First-principles data

r2SCAN+rVV10 gives butylphosphonic acid adsorbed on amorphous WO3 surface bearing 4.1 OH groups per square nanometer, a model of the native oxide on W metal (surface cell area 1.46 nm²) (remark: one patch of a glass that a learned potential made) a change in the cell's dipole moment on adsorption (positive if its positive end points outward) of 0.56 e Å, a zero-point energy correction to the adsorption energy of 0.00 eV and a harmonic adsorption entropy at 250 °C and 1 bar of -226 J/(mol K).
r2SCAN + Landauer transport gives interstitially dissolved N at the Σ3 (111)[1-10] symmetric tilt grain boundary in CsCl-type RuAl (solute concentration per unit boundary area: 3.24 nm⁻²) (remark: this method missed its lab check on pure metals' clean boundaries; the solute hardly binds there; the solute's site lies off the boundary plane; the functionals differ widely on the added resistance; may not be converged) an increase in resistance-area product over the clean boundary of -0.13 fΩ m², an AR of 1.37 fΩ m², a mean electron reflectivity of 65.5 % and an area-normalised Landauer conductance, G/A of 0.4784 ×10¹⁵ S/m².
r2SCAN+rVV10 with PBEsol's Born charges and ε∞ predicts that a rutile cell of 8 TiO2 formula units with 4 Ti replaced with Ga and 2 O atoms removed (stress-free P1 phase, most stable arrangement tested, ideal rutile frame with a ≤ b, single-domain state at fixed strain and 0 K) (remark: this method missed its lab check; the rutile cell is probably only metastable; undoped rutile TiO2 comes out much too soft) has an average total (electronic + ionic) dielectric constant of 27.6, a static relative permittivity along the a axis of 30.0, a static permittivity εb of 30.2 and a static εr along c of 22.5.
harmonic transition-state theory on optB88-vdW//rev-vdW-DF2 predicts that the decomposition of surface-bound MoO2F to surface-bound MoO2 and F on Mo(110) with 7.1 coadsorbed C atoms per nm² (supercell area of 1.12 nm²) (remark: the same calculation in rev-vdW-DF2 missed its lab check on clean surfaces' barriers; the surface itself rearranges; the layer has a lower arrangement that the search missed; the barrier may be too high, as the path starts above the reactants' lowest state; the search may have missed a lower arrangement of the layer; may include a further rebuilding of the surface; DFT didn't follow the whole path) has a log10(kf/s⁻¹) at 200 °C of 5.3, a log10(kf/s⁻¹) at 300 °C of 6.5 and a log10(kf/s⁻¹) at 400 °C of 7.3.
PBE0-D3(BJ)//ωB97X-D3(BJ) predicts that the gas-phase ion-pair formation e⁻ + Cu(nacnac)(NH3) → Cu(NH3)⁺ + nacnac⁻ + e⁻ (nacnac: N,N'-dimethyl-2,4-pentanediiminato) (remark: not checked against measurements) has a thermochemical threshold at 0 K of 7.83 eV.
HISS predicts that Al on Ga's site next to a vacancy of O in InGaZnO4 (P2/m) (with its cations ordered, on the O site with 1 Ga + 3 In neighbours at a mean 2.15 Å, net spin 0 μB at charge +2 and 1 μB at charge +1) (remark: one charge is never the lowest (negative U); the pair isn't bound at some charges; from an extrapolated curve; such values missed their lab check) has a lattice relaxation energy in charge state +1, starting from the relaxed structure of charge state +2 of 0.95 eV and a dimensionless Huang–Rhys coupling constant S for the defect relaxing in charge state +1 from its charge +2 geometry of 36.
HSE06 on r2SCAN geometries predicts that an In atom (neighbours O at 2.06, 2.17, 2.25 and 2.25 Å; nearest metal Zn at 2.94 Å; 3.85 Å from the defect) with the most spin in its sphere at an O vacancy holding one H (charge 0; as H on metal; the missing O was bonded to 1 In and 2 Ga; nearest metals In at 2.0 Å, Zn at 2.2 Å, In at 3.1 Å, Ga at 3.2 Å and Ga at 3.2 Å) in amorphous 2:3:1 indium-gallium-zinc oxide (remark: not checked against measurements; a learned potential made the glass; this method's Ga and In couplings were 30 to 70% too small in two measured radicals; the isotropic part lacks core polarization; this form is never the stable one in HSE06) has an isotropic hyperfine interaction with the indium-115 nucleus of 4584 MHz, a smallest-magnitude principal value of the ¹¹⁵In hyperfine tensor of 4489 MHz, an intermediate-magnitude principal value of the ¹¹⁵In hyperfine tensor of 4490 MHz and a largest-magnitude eigenvalue of the In-115 hyperfine matrix of 4773 MHz.
rev-vdW-DF2 predicts that CH2NHCHC* → CHNHCHC* + H* on Ni(111) has a stretched C-H bond length in the TS geometry (bond breaking) of 1.57 Å, an abs(ν_imag) at the TS, rigid slab of 903 cm^-1, a net Bader charge on the adsorbate in the activated complex of -0.54 e and a ZPE correction to Ea,fwd of -0.16 eV.
r2SCAN gives a threefold-coordinated Al with a dangling bond (bonded to three N) near Si3N4/Al0.25Ga0.75N interfaces on polar Al0.25Ga0.75N faces (0.7 Å into the Al0.25Ga0.75N from interface 1, the metal face, (0001), of Al0.25Ga0.75N against Si3N4, total charge +1, reaction: Al-H + H on an anion → bare Al + H2) (remark: one path at one site in one model; not checked against measurements) a forward activation energy of 1.09 eV, an ETS − EFS of 0.20 eV and an energy of the final state relative to the initial state of 0.89 eV.
harmonic transition-state theory on r2SCAN+rVV10//rev-vdW-DF2 predicts that the elementary step CNH2* → NH2* + C* on the Ni termination of δ-Ni2Si(100) in the b < a < c cell setting (remark: the same calculation in rev-vdW-DF2 missed its lab check on barriers; the surface itself rearranges) has a log10(kf/s⁻¹) at 200 °C of -2.0, a log10(kf/s⁻¹) at 300 °C of 0.6, a log10(kf/s⁻¹) at 400 °C of 2.5 and a lg(k_rev/s⁻¹) at 300 °C, site-normalised, unit coverages of -0.9.
HSE06 on r2SCAN+rVV10 geometries gives h-BN-like Al0.83Sc0.17N with 12.5% Lu substitution on the cation sublattice, layers constrained to be planar (cell and ions relaxed to zero stress, single Al34Sc8Lu6N48 SQS cell) (remark: this method missed its lab check) a calculated energy gap (counting any defect levels) of 3.0 eV.
RPBE//rev-vdW-DF2 gives the elementary step Rh(acac)2* + O* → Rh(CH3C(O)CHC(CH2)O)(acac)* + OH* over Rh(111) (acac: acetylacetonate) an activation barrier from reactants adsorbed at infinite separation of 0.98 eV.